First-principles data

r²SCAN+rVV10 gives a surface O atom (bonded to H and Zr, and to Ga of the adsorbate; 0.9 Å above the adsorbate-free surface's top heavy atom) beside intact adsorbed GaEt3 on hydroxylated m-ZrO$_{2}$($\bar{1}$11) at a bridging OH coverage of 4.5 nm⁻² (adsorbed at an areal density of 0.75/nm²) (remark: a bond of the surface opens) an interatomic distance between bonded O and H atoms of 0.96 Å, an interatomic distance between bonded O and Zr atoms of 2.14 Å and an O(surface)-Ga(adsorbate) bond distance of 2.02 Å.